[HSE06] LaPd2GeSb (110) surface (P4/nmm, No. 129), 6.7 Å film: DOS near EF (about ±0.2 eV) = 0.611 states/eV per atom
[SevenNet-l3i5 (machine-learned potential)] Hf2PdSi2 (Immm): volume per atom = 16.7 A^3/atom